DFT results

CoTeBr in Cm, neutral V_Te defect, 36 atoms per supercell by r²SCAN+rVV10 (remark: doubtful) => net spin magnetic moment per cell 4 Bohr magnetons, highest spin magnetic moment among all atomic sites 1.692 Bohr magnetons
In6AlP6Sb in R3m, neutral Al_P defect (site 5 of 6), 42 atoms per supercell by MS-PBEl (remark: doubtful: the moment doesn't fit the electron count, so bands are partly filled on this k-mesh) => net spin magnetic moment per cell 1.111 Bohr magnetons, highest spin magnetic moment among all atomic sites 0.085 Bohr magnetons
chalcopyrite-type AgFeS2, neutral V_S defect, 40 atoms per supercell by r²SCAN-L => net spin magnetic moment per cell 0.000 Bohr magnetons, highest spin magnetic moment among all atomic sites 3.290 Bohr magnetons
BeAl2SiN4 in I-42m, Cd_Al defect, 1 of 16 replaced by GGA-PBEsol => net spin magnetic moment per cell 1 Bohr magnetons, highest spin magnetic moment among all atomic sites 0.115 Bohr magnetons
LaCrP2O8 in P-3, Sn_P defect, 1 of 6 replaced by r²SCAN => net spin magnetic moment per cell 8 Bohr magnetons, highest spin magnetic moment among all atomic sites 2.269 Bohr magnetons
rock-salt PbSe in Fm-3m, Ti substituting for Pb, 1 in 16 by PBEsol+SOC (remark: doubtful: the moment doesn't fit the electron count, so bands are partly filled on this k-mesh) => net spin magnetic moment per cell 0.923 Bohr magnetons, highest spin magnetic moment among all atomic sites 0.926 Bohr magnetons, largest orbital moment magnitude on any atom 0.046 Bohr magnetons
BaAl2O4 in P6_322, H_O defect (5-fold site), 1 of 24 replaced by GGA-PBEsol => net spin magnetic moment per cell 0.926 Bohr magnetons, highest spin magnetic moment among all atomic sites 0.024 Bohr magnetons
SnGe10Si in P3m1, neutral V_Ge defect (site 9 of 10), 48 atoms per supercell by r²SCAN+rVV10 (remark: doubtful) => net spin magnetic moment per cell 0.220 Bohr magnetons, highest spin magnetic moment among all atomic sites 0.049 Bohr magnetons
chalcopyrite AgAlSe2 in I-42d, Sb_Se defect, 1 of 16 replaced by GGA-PBEsol => net spin magnetic moment per cell 1 Bohr magnetons, highest spin magnetic moment among all atomic sites 0.224 Bohr magnetons
RbKMgH4 in I4mm, neutral Mg vacancy, 63-atom cell by GGA-PBEsol => net spin magnetic moment per cell 1.997 Bohr magnetons, highest spin magnetic moment among all atomic sites 0.237 Bohr magnetons
MgHg2Te3 in P3m1, neutral V_Mg defect (site 1 of 2), 48 atoms per supercell by PBEsol+D3(BJ) => net spin magnetic moment per cell 0.032 Bohr magnetons, highest spin magnetic moment among all atomic sites 0.003 Bohr magnetons
beta-Y2Si2O7 in C2/m, Br substituting for O (site 1 of 3), 1 in 21 by SCAN => net spin magnetic moment per cell 1 Bohr magnetons, highest spin magnetic moment among all atomic sites 0.143 Bohr magnetons
InGa4N5 in Imm2, Si_N defect (next to 2 Ga and 2 In), 1 of 15 replaced by GGA-PBEsol (remark: doubtful) => net spin magnetic moment per cell 0.164 Bohr magnetons, highest spin magnetic moment among all atomic sites 0.033 Bohr magnetons
ReOCl4 in I4, neutral Cl vacancy, 30-atom cell by rVV10 => net spin magnetic moment per cell 6 Bohr magnetons, highest spin magnetic moment among all atomic sites 0.622 Bohr magnetons
chalcopyrite CuGaTe2 in I-42d, Mn substituting for Cu, 1 in 8 by DFT-LDA => net spin magnetic moment per cell 4.075 Bohr magnetons, highest spin magnetic moment among all atomic sites 4.348 Bohr magnetons
wurtzite-stannite Cu2CdSiS4, Hf_Cu defect, 1 of 8 replaced by GGA-PBEsol => net spin magnetic moment per cell 0.979 Bohr magnetons, highest spin magnetic moment among all atomic sites 0.311 Bohr magnetons
SrPb3Te4 in Cmmm, neutral V_Sr defect, 32 atoms per supercell by r²SCAN+rVV10 (remark: doubtful: the moment doesn't fit the electron count, so bands are partly filled on this k-mesh) => net spin magnetic moment per cell 0.681 Bohr magnetons, highest spin magnetic moment among all atomic sites 0.122 Bohr magnetons
BaAgBiSe3 in P2_1/m, Sn_Bi defect, 1 of 4 replaced by SCAN => net spin magnetic moment per cell 1 Bohr magnetons, highest spin magnetic moment among all atomic sites 0.213 Bohr magnetons
Hf2Mn3Ga in R-3m, neutral Mn_Ga defect, 24 atoms per supercell by DFT-LDA (remark: doubtful) => net spin magnetic moment per cell 0.020 Bohr magnetons
1T-VTe2, Ta_V defect, 1 of 9 replaced by rVV10 (remark: doubtful) => net spin magnetic moment per cell 10.23 Bohr magnetons
β-Co, Sc_Co defect, 1 of 27 replaced by r²SCAN (remark: doubtful) => net spin magnetic moment per cell 46.2 Bohr magnetons
Na2CdGeSe4 in I-4, Sb_Ge defect, 1 of 4 replaced by r²SCAN => net spin magnetic moment per cell 1 Bohr magnetons, highest spin magnetic moment among all atomic sites 0.150 Bohr magnetons
Mg2SiO4 in Fd-3m, Rh substituting for Mg, 1 in 8 by PBEsol+SOC => net spin magnetic moment per cell 0.997 Bohr magnetons, highest spin magnetic moment among all atomic sites 0.740 Bohr magnetons, largest orbital moment magnitude on any atom 0.050 Bohr magnetons
alpha-MoO3, Au_Mo defect, 25% Au doping by DFT-LDA => net spin magnetic moment per cell 1.057 Bohr magnetons, highest spin magnetic moment among all atomic sites 0.418 Bohr magnetons